Computed values

Compound	Symmetry	System	Theory	Remark	Result
V_O defect in the interface region of a-HfO$_2$ on a-InGaZnO$_4$	-	2.4 Å into the amorphous InGaZnO4 from interface 1, total charge +1, reaction: H in the O vacancy → the vacancy + H on a nearby anion	r²SCAN	one path at one site in one model; the products have a lower arrangement; not checked against measurements	E$_a$,rev 0.41 eV; energy of reaction (final minus initial state) 0.74 eV
amorphous indium gallium zinc oxide with an atomic ratio of In:Ga:Zn = 1:3:2	-	O atom (of a hydroxyl; neighbours Zn at 2.03 Å (which has 5 O), In at 2.11 Å (6 O), Zn at 2.23 Å (6 O); H at 0.967 Å; 0.97 Å from the defect) at interstitial H (charge +1; as a hydroxyl; nearest metals Zn at 2.4 Å, In at 2.4 Å, Zn at 2.5 Å, Zn at 2.7 Å and Zn at 2.7 Å)	r2SCAN with a full core hole	such values missed their lab check; a learned potential made the glass	defect-induced shift of the same atom's O K-edge onset 1.53 eV; ΔE$_{centroid}$ (O K-edge XAS, relative to the same atom without the defect) 0.82 eV
crystalline germanium (Fd-3m) with 3.4×10²⁰ cm⁻³ of gallium impurities occupying 0.781% of the lattice sites	-	neutral dopant in a -43m configuration, repeated periodically, cell clamped at the dopant-free r2SCAN lattice	r²SCAN	not checked against measurements	⟨d$_{NN}$⟩ around Ga 2.430 Å; Ga displacement from the substitutional site 0.00 Å; average first-nearest-neighbor (1NN) distance at the host site prior to substitution 2.458 Å
Hf$_{0.5}$Zr$_{0.5}$O$_2$, antipolar o-phase (Pbca), Y on 6.25% of cation sites, 1.56% of O sites vacant for charge compensation and another 1.56% of O sites vacant without compensation	-	no applied stress, one SQS realization with cell contents Hf$_{15}$Zr$_{15}$Y$_2$O$_{62}$	r²SCAN	not checked against measurements	E − E_Pca2_1 -6.1 meV per formula unit
CsAuCl$_3$	Pm-3m, #221	-	r²SCAN	without dispersion, so weakly bound layers or chains may lie too far apart	lattice parameter a 5.143 Å
interstitial O near the Si(001)/Si$_4$O$_5$N$_2$ interface	-	0.5 Å into the Si from interface 2, bonded to 2 Si at charge 0	HSE06	one site in one model; shallow levels aren't counted	charge state stable for all Fermi levels in the Si band gap 0.00 e
the reaction Co(tmeda)Cl2* → CoCl2* + tmeda* on Al/Co-terminated CoAl(110)	-	tmeda: tetramethylethylenediamine	harmonic transition-state theory on rev-vdW-DF2	this method missed its lab check on barriers; only an estimate, as no saddle converged	200 °C forward rate constant, log10(k/s⁻¹) 7.3; 300 °C forward rate constant, log10(k/s⁻¹) 8.4; 400 °C forward rate constant, log10(k/s⁻¹) 9.2; common logarithm of the rate constant of the back reaction in s⁻¹ per site, at 300 °C and unit coverages 6.1; base-10 logarithm of the reactive sticking coefficient at 300 °C 0.0
Ni(iPr-dad)2 adsorbed on Ni-terminated δ-Ni2Si(100) (axes b < a < c)	-	iPr-dad: 1,4-diisopropyl-1,4-diazabutadiene	detailed balance with unit sticking on optB88-vdW//rev-vdW-DF2	the same calculation in rev-vdW-DF2 missed its lab check on binding energies	log10 k$_{des}$ (s⁻¹) at 200 °C -4.5; log10 k$_{des}$ (s⁻¹) at 300 °C -0.2; log10 k$_{des}$ (s⁻¹) at 400 °C 2.8
Si(111), with one H on each top Si atom	-	etch step Br2(g) → Br (on a further H) + Br (on a further Si), with the surface's Si-Si and Si-H parted, which frees HBr (the first reaction of Br2 near the Si-Si back bond of (*Si)2SiBr2; once the site has reacted with 1 HBr), 1.15 nm² cell	r2SCAN+rVV10	-	Br-Br distance at the transition state, a bond that the reaction breaks 2.69 Å; lower-bound estimate of the imaginary harmonic frequency at the transition state 312 1/cm
aqueous process yielding Si(OH)(CH$_3$)$_2$(OP(O)(OH)$_2$) + SiH$_3$(OH) from Si(OH)(CH$_3$)$_2$(OSiH$_3$) + H$_3$PO$_4$	-	purely implicit solvation in pure water, undissociated molecules at 1 M	r2SCAN-D4/SMD//B3LYP-D4	checked against only a few measurements	Gibbs free energy change for the reaction at 25 °C 5.1 kJ mol⁻¹
gas-phase reaction TiF4(NH2Me) → TiF4 + MeNH2	-	-	a collision-limit estimate on ωB97M-V//PBE0-D3(BJ)	not checked against measurements	upper-limit estimate of log10(k$_∞$ / s⁻¹) at T = 200 °C 8.1; upper-limit estimate of log10(k$_∞$ / s⁻¹) at T = 300 °C 9.8; upper-limit estimate of log10(k$_∞$ / s⁻¹) at T = 400 °C 10.9
CaRh$_2$Ge$_2$	I4/mmm, #139	monocrystalline, zero surface specularity, mean over crystallographic orientations	r2SCAN + a Boltzmann size-effect model	not checked against measurements; its bulk resistivity comes from a calculation that missed its lab check	thin-film resistivity at 295 K and 5 nm thickness 32.0 μΩ·cm; thin-film resistivity at 295 K and 10 nm thickness 23.5 μΩ·cm; thin-film resistivity at 295 K and 20 nm thickness 18.7 μΩ·cm; thin-film resistivity at 295 K and 50 nm thickness 15.8 μΩ·cm
β-Si3N4(0001) with 6.0 NH2 and 6.0 NH per nm²	-	band of the symmetric Si-N stretch of NH bonded to two Si (mixed with the rock of CH3 bonded to Si; symmetric Si-C stretch of CH3 bonded to Si; one mode per cell) at the reacting site after the step N-H* + SiMe2(NMe2)2 → N-SiMe2(NMe2)* + HNMe2, 1.5 nm² cell	rev-vdW-DF2	not checked against measurements; the product may have lower forms; less sure, as it couples to atoms that were held	IR intensity per cell with the field normal to the surface 2.2 km/mol
amorphous form of InGaZnO$_4$	-	O atom (bonded to 1 In, 1 Ga and 1 Zn at 1.84 to 2.19 Å), sample 2, generated by quenching, no defect introduced	r²SCAN	such values missed their lab check; a learned potential made the glass	¹⁷O C_Q 4.76 MHz; asymmetry parameter of the nuclear quadrupole interaction 0.51
SiH$_3$(NiPr$_2$) on fluorinated α-Al$_2$O$_3$(0001) with 15.3 bridging F/nm²	-	adsorbed without dissociation, 0.73/nm²	r2SCAN+rVV10	-	slab deformation energy 0.00 eV; deformation energy of the adsorbate 0.01 eV; interaction energy of the deformed adsorbate and surface -0.46 eV; nonlocal correlation contribution to the adsorption energy (dispersion) -0.37 eV
N dangling bond (backed by two Ga and one Al) with S in place of the N near the interface of Al2O3 on Al0.25Ga0.75N(0001)	-	in the Al$_{0.25}$Ga$_{0.75}$N, 1.3 Å away from interface 2 with Al$_2$O$_3$, nitrogen face (000-1)	HSE06	one site in one model	total spin moment in charge state 0 0.00 μB; nearest-neighbour distance of the S atom (S–Al), q = 0 2.236 Å; q$_{IAO}$(S), charge state 0 -0.23 e
low-cristobalite SiO$_2$ (101) facet carrying trimethylsilyloxy groups at 2.4/nm² and OH at 2.4/nm²	-	surface Si atom (bonded to O and 2 C, and to O of the adsorbate; 1.4 Å below the adsorbate-free surface's top heavy atom) beside reacted benzaldehyde (turned into C8H9O (with CH3 from the slab, on Si)), surface coverage 0.61 nm⁻²	HSE06 ΔSCF on r2SCAN+rVV10 geometries	its lab check passed, but had no case like this; one of several forms of this termination; other products may be lower	Si 2p3/2 XPS peak position on a binding-energy scale zeroed at the adsorbate-free surface's vacuum level and calibrated with one measured line 106.25 eV; ΔE$_B$(Si 2p3/2) relative to the substrate line -1.61 eV
w-Al$_{0.67}$Sc$_{0.33}$N:(Be,O) with Be substituting 2.08% of cations and O substituting 2.08% of anions	-	no applied stress, one SQS realization with cell contents Al$_{31}$Sc$_{16}$BeN$_{47}$O	GGA-PBEsol	the same calculation in r2SCAN+rVV10 missed its lab check	electromechanical coupling coefficient k_t² 25.2 %
amorphous TiO$_2$ with 4.1×10¹⁴ OH/cm²	-	reaction O-H* + MoCl5 → O-MoCl4* + HCl at a full inhibitor layer of 3-hexyne (bound by hexyne + H* → C6H11*; 2.7 per nm²), 1.46 nm² surface unit cell, gas-phase pressure of 10 Pa	transition-state theory on r2SCAN+rVV10	not checked against measurements; from a constrained structure, not a true saddle; one patch of a glass that a learned potential made; with estimated vibrations	log10 of the net turnover frequency in s⁻¹ at 250 °C, neglecting competing reactions 1.3; log10 of the net turnover frequency in s⁻¹ at 400 °C, neglecting competing reactions 0.7; log10 of the net turnover frequency in s⁻¹ at 550 °C, neglecting competing reactions 0.3
amorphous Al2SiO5	-	one triplet O2 molecule, at one cell's lowest site, centred 2.53 Å from the nearest atom of the undisturbed glass, closest contact O to O 2.70 Å, at rest	r2SCAN+rVV10	a learned potential made the glass; the search can miss sites where the gas takes an electron or reacts	harmonic wavenumber ν̃ of the highest-frequency guest mode in a rigid glass matrix 1610 1/cm; 2nd highest harmonic normal-mode frequency of the gas species with the glass network fixed 200 1/cm; rigid-host harmonic frequency ω of guest mode 3 (in descending order of frequency) 180 1/cm; ω$_{harm}$ of the guest (4th highest mode, fixed host) 110 1/cm; ω$_{harm}$ of the guest (5th highest mode, fixed host) 90 1/cm; ω$_{harm}$ of the guest (6th highest mode, fixed host) 70 1/cm
H$_2$S on OH-terminated hexagonal La$_2$O$_3$(0001) with 10.0 OH per square nanometre	-	coverage 0.83 per nm², reacted: split into SH (on La) and H (on O), 1 S-H bond opened	RPBE-D3//r2SCAN+rVV10	not checked against measurements; one of several forms of this termination; the surface is metastable, as it has a lower form; other products may be lower	reactive adsorption energy relative to the gas-phase molecule (negative = exothermic) -1.17 eV
the gas-phase ligand exchange CuI + SiH3N(CH3)2 → Cu(N(CH3)2) + SiH3I	-	-	ωB97X-D3(BJ)	-	entropy change of the reaction at 298 K and 1 bar 4.6 J/(mol K); zero-point energy correction to the reaction enthalpy -5.1 kJ mol⁻¹
alpha-GaN	-	H–Sc complex (H$_{\mathrm{i}}$–Sc$_{\mathrm{Ga}}$), spin magnetic moments of 1 and 0 μB in charge states 0 and -1, respectively	HSE06	one charge is never the lowest (negative U); the pair isn't bound at some charges; from an extrapolated curve; such barriers missed their lab check, and real ones can be far lower	classical hole trapping barrier from configuration-coordinate potential energy curves, defect charge -1 before capture 0.40 eV
rock-salt GaN co-doped with 12.5 at.% Ca and 12.5 at.% Ti (cation basis)	-	no applied stress, one SQS realization with cell contents Ga$_{36}$Ca$_6$Ti$_6$N$_{48}$	GGA-PBEsol	not checked against measurements	lattice parameter a 4.408 Å